Task: estimate the HSE06 result for a neutral Nb vacancy in NbCoNiAl [F-43m] (32-atom cell).
Answer: DOS within ~0.4 eV of E_F 0.262 states/eV per atom, spin polarization P close to the Fermi level -3.85 %, total magnetization of the cell 15.83 μB and largest atomic spin magnetic moment 1.672 μB

Task: estimate the HSE06 result for a (100) film of Ba2Cu2O3 (about 13 Å thick (on the ordered crystal's own axes), with Sr for the outermost Ba).
Answer: ionisation energy 4.9 eV

Q: What does HSE06 give for a thin film exposing the (110) face of Sc2NiGa (thickness: approx. 9 Å, indexing: ordered cell)?
A: The DOS within ~0.2 eV of E_F is 0.607 states/eV per atom.

Task: estimate the HISS result for a (110)-oriented V3Cr5 surface [#123] (4.0-Å-thick slab) (remark: doubtful: it includes the strain energy of another functional's geometry).
Answer: γ_surf 3.6 J m-2

Task: estimate the HSE06 result for Pt incorporated on the Ir sublattice (Pt_Ir) (14-fold site) in RuIr2NiAl4 [#99] (1 out of 8).
Answer: DOS within ~0.4 eV of E_F 0.174 states/eV per atom

Task: estimate the HSE06 result for Pd substituting for Ni in RhCo3Ni2Al6 [Fmmm] (1 in 4) (remark: doubtful).
Answer: spin polarization P close to the Fermi level 13.36 % and total magnetization of the cell 7.686 μB

Task: estimate the PBEsol result for a neutral Se monovacancy (V_Se) in Cu2BiInSe4 [#121] (32-site supercell).
Answer: theoretical maximum bandgap in the neighbourhood of the Fermi energy 0.364 eV and theoretical gap between the highest occupied and lowest unoccupied levels 0.364 eV

Q: What does r2SCAN give for P substituting for Ge (site 3 of 7) in Ge7C [Pm] (1 in 28)?
A: The DOS within ~0.4 eV of E_F is 0.117 states/eV per atom.

Task: estimate the LDA result for Y incorporated on the Bi sublattice (Y_Bi) in alpha-Bi2Se3 (1 out of 14) (remark: doubtful: it includes the strain energy of another functional's geometry).
Answer: substitution energy E_sub -3.6 eV

Q: What does WC give for K2InGaS4 [Pc] (remark: doubtful: it includes the strain energy of another functional's geometry)?
A: The ΔE_mix vs. Pna21 KInS2 and Pna21 KGaS2 is 1.938 meV per atom.

Q: What does PBEsol give for Y5Ga2Ge2 [Cm]?
A: The cell volume per atom is 23 A^3/atom.

Q: What does SevenNet-l3i5 (machine-learned potential) give for a (11-20)-oriented RbMgIrCl6 surface [#149] (9.4-Å-thick slab)?
A: The γ_surf is 0.3 J m-2.

Task: estimate the PBEsol result for a neutral W-on-Na antisite in KNaWO2F4 [P4/nmm] (36-atom cell).
Answer: mean radial displacement of the defect's first coordination shell (positive outward) -0.311 Å and maximum displacement of a host atom from its unrelaxed position 0.570 Å

Task: estimate the HSE06 result for a (11-20)-oriented BeZn4S3Te2 surface [#160] (7.9-Å-thick slab).
Answer: γ_surf 0.1 J m-2

Q: What does PBEsol give for the (11-20) surface of IrCo4Ni2 [R3m] (5.1 Å film)?
A: The magnetic moment is 1.2 μ_B/atom.

Q: What does HSE06 give for Mg2Cd3STe4 [#8]?
A: The cell volume per atom is 32 A^3/atom.

Q: What does HISS give for the (11-20) surface of RbLi2YCl6 [R-3] (6.5 Å film)?
A: The ionisation energy is 8.5 eV.

Task: estimate the r²SCAN+D3(BJ)-ATM result for a 2D form of InSe3 [#1] (1-layer) (remark: doubtful).
Answer: ionisation energy 5.3 eV

Q: What does r2SCAN give for the (110) surface of SnSeTe [C2/m] (15.1 Å film) (remark: doubtful: it includes the strain energy of another functional's geometry)?
A: The γ_surf is 0.3 J m-2.

Q: What does vdW-DF-cx+U+SOC give for Zn3NiO4 [#65] (remark: not the ground state)?
A: The magnetic moment is 0.2 μ_B/atom.

Task: estimate the HLE17 result for a (10-11) film of LaZn2As2 (about 10 Å thick (on the ordered crystal's own axes)).
Answer: DOS within ~0.2 eV of E_F 0.718 states/eV per atom

Task: estimate the PBEsol result for a (100)-oriented ScMnRuSi2 surface [#119] (3.9-Å-thick slab).
Answer: γ_surf 2.2 J m-2

Task: estimate the PBE0 result for CdCrF6 [#148].
Answer: theoretical gap between the highest occupied and lowest unoccupied levels 3.855 eV and largest atomic spin magnetic moment 1.930 μB

Q: What does PET-OMat-S (machine-learned potential) give for ordered Al0.375In0.625P [#12]?
A: The bulk modulus is 65 GPa.